Calculated properties

1. Fm-3m TiN(100) on Cmcm YBO3(100): r²SCAN+rVV10 shortest distance across 2.12 Å, interface dipole 0.0957 eV
2. Pnma NiSi(001) on I41/a CaWO4(001): r²SCAN+rVV10 shortest distance across 1.72 Å, interface dipole 0.436 eV